With r2SCAN+rVV10, we obtain for Bi5O7F [No. 2] a theoretical smallest direct gap including spin–orbit coupling (SOC) of 2.89 eV.

With r2SCAN+rVV10, we obtain for FeNb3Se10 [No. 6] an iron electric field gradient (V_zz) of -5.74 ×10²¹ V/m² and a Fe quadrupolar asymmetry parameter η_Q of 0.57.

Calculations on SrTaRh2 [No. 123] with r²SCAN yield a volume-specific absorption cross-section σ_abs/V of a small sphere in H₂O (400–700 nm) of 15 μm²/μm³ and a volume-specific absorption cross-section σ_abs/V of a small sphere in H₂O (700–1350 nm) of 6.0 μm²/μm³.

With r2SCAN+rVV10, we obtain for Pu3Cl7F [No. 8] a μ_0M of 0.58 T and a spin polarization at the Fermi level of 100 %.

With r²SCAN, we obtain for Sr2PtSn6 [No. 38] a bare conduction-electron plasma energy E_p of 4.43 eV, an unscreened plasma energy (minimum over polarisation directions) of 1.62 eV, a ħω of the lowest plasmon of 12.49 eV, a −ε_1/ε_2 at 633 nm of 0.15, a total solar absorptance of an opaque surface of 39 % and a daylight transmittance of a 10 nm film of 30 %.

Calculations on Sr3FeSbO7 [No. 107] with r2SCAN+U yield an E above hull of 36 meV per atom, a D_calc of 5.58 g cm⁻³ and a SOC-corrected formation energy of -2.535 eV atom⁻¹.

With r2SCAN shifted to the HSE06 gap, we obtain for Sr3Fe3N5 [No. 2] a long-wavelength refractive index of 2.78, a high-frequency relative permittivity of 7.75, a refractive index n (λ = 589 nm) of 3.38, an optical birefringence (λ → ∞) of 0.215, a birefringence at 589 nm of 0.452 and a direct-transition absorption onset at α = 1 × 10⁴ cm⁻¹ of 2.12 eV.

With r²SCAN, we obtain for Ca3Ru4Si4 [No. 217] a plasma frequency ω_p of 1.76 eV, a v_F,rms of 3.13 ×10⁵ m/s and a resistivity–mean free path product (ρλ) of 51.7 ×10⁻¹⁶ Ω m².